RbNa₂ (#164) was studied in TPSS (remark: doubtful: it includes the strain energy of another functional's geometry), where its ΔE_mix vs. Im3̄m Rb and Im3̄m Na equals 52.02 meV atom⁻¹.